Simulation summary

solid Cr(C8H11)2 (C8H11 has SMILES CC1(C)C=C[CH-]C=C1), molecular crystal, space group P212121, 4 formula units per primitive cell by rev-vdW-DF2 => average chromium–carbon bond length 2.159 Å, closest intermolecular C···H contact 2.66 Å, closest intermolecular C···C contact 3.26 Å, closest intermolecular H···H contact 2.17 Å
solid Cr(C9H14Si)2 (C9H14Si has SMILES C[Si](C)(C)c1ccccc1), crystalline molecular solid of P212121 symmetry, 4 formula units per primitive unit cell by rev-vdW-DF2 => average chromium–carbon bond length 2.144 Å, closest intermolecular C···H contact 2.60 Å, closest intermolecular C···C contact 3.38 Å, closest intermolecular H···H contact 2.32 Å